Calculated properties

clean (111) surface of copper, surface Cu atom (bonded to 9 Cu, and to Al of the adsorbate; level with the adsorbate-free surface's top heavy atom; one of 2 alike) beside the adsorbed product of the step AlMe2(OiPr) → AlMe(OiPr)* + Me*, coverage 1.14 × 10¹⁴ cm⁻² by PBEsol ΔSCF on r2SCAN+rVV10 geometries (remark: its lab check passed, but had no case like this; the product may have lower forms) => core-level Cu 2p3/2 binding energy (from the Fermi level, calibrated to one measured line) 932.95 eV, core-level Cu 2p3/2 binding-energy shift (relative to the substrate's own line) 0.14 eV